{"compound": "half-Heusler CuMgSb", "method": "PBE", "K0 [GPa]": 67}
{"compound": "AlIn2As3", "space_group": "P3m1", "method": "PBEsol", "K0 [GPa]": 60}
{"compound": "IrRhAg6", "space_group": "P-6m2", "method": "PET-OMAD-S (machine-learned potential)", "K0 [GPa]": 148}
{"compound": "WTaGe4", "space_group": "Cmmm", "method": "PET-OMAD-S (machine-learned potential)", "K0 [GPa]": 168}
{"compound": "In5AlP6", "space_group": "Cm", "method": "MACE-MPA-0 (machine-learned potential)", "K0 [GPa]": 73}
{"compound": "GaScAu2S4", "space_group": "P-3m1", "method": "r2SCAN+D3(BJ)", "K0 [GPa]": 78}
{"compound": "Cu3Au-type Cu3Pt", "method": "PBE", "K0 [GPa]": 169}
{"compound": "B2 ScCd", "space_group": "Pm-3m", "method": "PBE", "K0 [GPa]": 67}
{"compound": "simple cubic Sn", "measured": "Sn (I41/amd): bulk modulus 58.2 GPa (cast)", "method": "optB88-vdW", "K0 [GPa]": 38}
{"compound": "ThBiTe", "space_group": "P4/nmm", "method": "r2SCAN", "K0 [GPa]": 70}
{"compound": "ScY2Al2N5", "space_group": "C2/m", "method": "PET-OMat-S (machine-learned potential)", "K0 [GPa]": 154}
{"compound": "Sn2Ni3Sb2", "space_group": "Cm", "method": "SevenNet-0 (machine-learned potential)", "K0 [GPa]": 88}
{"compound": "Ga4In3P7", "space_group": "R3m", "method": "GFN1-xTB (tight binding)", "K0 [GPa]": 71}
{"compound": "PbSnBr4", "space_group": "R-3m", "method": "r2SCAN+rVV10", "K0 [GPa]": 17}
{"compound": "SiSn", "space_group": "P-6m2", "method": "PET-OMat-S (machine-learned potential)", "K0 [GPa]": 53}
{"compound": "CoFe2Pd", "space_group": "P3m1", "method": "MACE-MPA-0 (machine-learned potential)", "K0 [GPa]": 161}
{"compound": "Mo", "space_group": "Im-3m", "measured": "bulk modulus 261.2 GPa", "method": "EAM (force field)", "K0 [GPa]": 261}
{"compound": "cubic SnCsCl3", "method": "PET-OMat-S (machine-learned potential)", "K0 [GPa]": 22}
{"compound": "GaZn2Li2Sb", "space_group": "Pm", "method": "SevenNet-l3i5 (machine-learned potential)", "K0 [GPa]": 38}
{"compound": "Nb3HfC2N2", "space_group": "P-6m2", "system": "same cell size and shape as TiNb3C2N2", "method": "MACE-MPA-0 (machine-learned potential)", "K0 [GPa]": 396}
{"compound": "Al2InYN4", "space_group": "C2/m", "method": "PBEsol", "K0 [GPa]": 203}
{"compound": "Al3GaY2N6", "space_group": "Cm", "method": "MACE-MPA-0 (machine-learned potential)", "K0 [GPa]": 145}
{"compound": "Be5S4Se", "space_group": "I-4m2", "method": "PBEsol", "K0 [GPa]": 93}
{"compound": "Sc2RuBiO6", "space_group": "R3", "method": "SevenNet-l3i5 (machine-learned potential)", "K0 [GPa]": 142}